r2SCAN meta-GGA run on MgReB (Fddd, #70) finished: E_f = 0.0 eV per atom
r2SCAN meta-GGA run on Na2PbO3 (Immm, #71) finished: E_f = -1.4 eV per atom [measured: Na2PbO3 (phase not stated): formation enthalpy = -205 kcal/mol (298 K)]